DFT results

SiH2(NMe2)2 adsorbed on Ir(111), with a quarter layer of O in fcc hollows (2×2), 0.98 intact molecules per nm²; r2SCAN+rVV10 (remark: at best metastable, as a reacted form is lower in r2SCAN+rVV10); net Bader charge of the adsorbate: 0.40 e; change in surface work function due to the adsorbate: -1.51 eV
Ti5Si3 (P63/mcm), Sn migration by the vacancy mechanism, on Ti's site, paired with a vacancy of Ti; RPBE on r2SCAN geometries (remark: the same calculation in r2SCAN missed its lab check; an upper bound); Q at fixed vacancy concentration: 2.04 eV
F2 adsorbed on H-terminated Si(100)-(2×1) with one H per dimer atom, coverage 0.85 per nm², reacted: split into 2 × F (on Si), 1 F-F bond opened; r2SCAN+rVV10; closest bonding distance of adsorbate F to surface Si: 1.60 angstrom
β-Si3N4 (P63/m), interstitial Ta, charge -2, spin 1/2, about C1 symmetry; PBEsol on HSE06 geometries (remark: a lower, rearranged state exists); integrated spin density summed over all N sites: 0.19 electrons; integrated spin density summed over all Si sites: 0.08 electrons; integrated spin density summed over all Ta sites: 0.73 electrons
an isolated pair of neutral Si and Pb atoms, lowest electronic state found, head-on collision, by centre-of-mass energy; scalar-relativistic CCSD(T) (remark: not checked against measurements; lacks spin-orbit coupling, which matters here); internuclear separation at closest approach for E = 1 eV: 1.899 angstrom; internuclear separation at closest approach for E = 3 eV: 1.792 angstrom; internuclear separation at closest approach for E = 10 eV: 1.596 angstrom; internuclear separation at closest approach for E = 30 eV: 1.356 angstrom; internuclear separation at closest approach for E = 100 eV: 1.074 angstrom
NH2- and H-covered AlN(10-10), each outermost Al bearing one NH2 and each outermost N one H, reaction N-H* + TiCl4 → N-TiCl3* + HCl (first ligand exchange), 0.93 nm² surface cell; HSE06-D3(BJ)//r2SCAN+rVV10 (remark: not checked against measurements; other bonds change too); ΔE_rxn from the separated reactants to the separated products: -0.99 eV; energy of reaction from isolated reactants to adsorbed products, before any product desorbs: -2.62 eV; desorption energy E_des (gaseous product): 1.63 eV
the gas-phase ion-pair formation e⁻ + CFCl2I → CFCl2⁺ + I⁻ + e⁻; r2SCAN-D4//ωB97X-D3(BJ) (remark: not checked against measurements); thermochemical threshold Eth(0 K): 6.92 eV
gaseous ReH2, name: rhenium dihydride; ωB97X-D3(BJ) (remark: a ground state's spin is unsure); harmonic wave number ν̃ of vibration 1 of 3 in order of increasing energy: 513 1/cm; harmonic wave number ν̃ of vibration 2 of 3 in order of increasing energy: 1690 1/cm; harmonic wave number ν̃ of vibration 3 of 3 in order of increasing energy: 1887 1/cm
TiSi2(001) (Strukturbericht C54, clean surface), surface Ti atom (bonded to H and 8 Si, and to Si of the adsorbate; level with the adsorbate-free surface's top heavy atom) beside intact adsorbed trisilylamine, adsorbate coverage of 0.64 per nm²; r2SCAN+rVV10 (remark: the thin slab distorts; the surface is metastable, as it has a lower form; at best metastable, as a reacted form is lower; a bond of the surface opens); bond length d(Ti-H): 1.88 angstrom; Ti-Si bond length (min): 2.56 angstrom; maximum Ti–Si bond length: 2.93 angstrom; length of the Ti-Si bond to the adsorbed species: 2.63 angstrom
TiSi (Pnma), titanium-on-silicon-site plus silicon monovacancy pair; r2SCAN + transition-state theory with r2SCAN vibrations (remark: this method missed its lab check on diffusion in compounds; a lower path may exist; uses lower magnetic states in which it wasn't relaxed); log10 Dd ∥ a (defect diffusivity in cm²/s, T = 300 °C): -28.1
dried a-SiO2 slab with a free OH coverage of 1.4 nm⁻² and strained Si exposed at the surface, C atom (in C2F3O2; bonded to 3 F and C) of reacted CF3COOH (split into C2F3O2 (on Si) and H (on O)), adsorbate coverage of 0.69 per nm²; r2SCAN on r2SCAN+rVV10 geometries (remark: one small patch, and a learned potential made the glass; the surface is metastable, as it has a lower form; other products may be lower); C Bader charge (ground state): 1.92 e; Bader charge on C in the core-hole state, including the charge of the hole: 0.95 e; screening electrons gained by the adsorbate with the core hole (Bader count, which overstates charge transfer): 0.07
non-crystalline In–Ga–Zn oxide with [In]:[Ga]:[Zn] = 1:4:1, O atom (neighbours Ga at 1.89 Å (which has 4 O), Ga at 1.91 Å (5 O), Ga at 2.03 Å (4 O); 2.38 Å from the defect) at interstitial H (charge -1; as H on metal; nearest metals Zn at 1.6 Å, Ga at 1.8 Å, Ga at 2.7 Å, Ga at 3.4 Å and Ga at 3.4 Å); LAK ΔSCF on r2SCAN geometries (remark: not checked against measurements; a learned potential made the glass; usually not the lowest form at this charge; without the cell's charged background, about 0.2 eV higher per unit of positive charge); O 1s chemical shift in binding energy, referenced to the average of all O sites in the defect-free film: 0.28 eV
reaction Al(Me-amd)(CH3)* → Al(Me-amd)* + CH3* on Al-terminated θ-CuAl2(001) precovered with 8.2 N per nm², 1.46 nm² cell, Me-amd: N,N'-dimethylacetamidinate; harmonic transition-state theory on r2SCAN+rVV10//rev-vdW-DF2 (remark: the same calculation in rev-vdW-DF2 missed its lab check on clean surfaces' barriers; the surface itself rearranges; the saddle has no imaginary mode on a rigid slab; the search may have missed a lower arrangement of the layer; may include a further rebuilding of the surface); log10 kf(200 °C) in s⁻¹: -3.4; log10 kf(300 °C) in s⁻¹: -0.6; log10 kf(400 °C) in s⁻¹: 1.3; log10 of the site-normalized backward rate constant in s⁻¹ at unit coverages, 300 °C: 7.0
polar orthorhombic (Pca21) ZrO2 with Mo on 6.25% of the cation sites and compensating vacancies on 3.12% of the cation sites, stress-free, one quasi-random Zr29Mo2O64 cell, single domain, axis 1 the long one and 3 along the polarization as counted from fluorite; DFT-r2SCAN (remark: not checked against measurements); piezoelectric stress coefficient e33: -1.92 C m⁻²; piezoelectric stress coefficient e31: -3.21 C m⁻²; piezoelectric stress coefficient e32: -2.62 C m⁻²; piezoelectric stress coefficient e15: -0.46 C m⁻²; piezoelectric stress coefficient e24: 0.51 C m⁻²
reaction Ru(CH3)Cp(CO)2(g) + 3 HCHO(g) → Ru(s) + 3 C2H2(g) + 5 CO(g) + 4 H2(g); ωB97M(2) with measured sublimation enthalpies (remark: the same calculation in ωB97M-V missed its lab check); ΔH_rxn(298 K): 7.46 eV
wurtzite GaN with Ca on 16.7% of the cation sites and Si on 16.7% of the cation sites, (0001) film at -2% biaxial strain, one quasi-random Ga32Ca8Si8N48 cell, single domain; r2SCAN+rVV10 (remark: not checked against measurements; functionals disagree widely); piezoelectric stress coefficient e33: 0.38 C m⁻²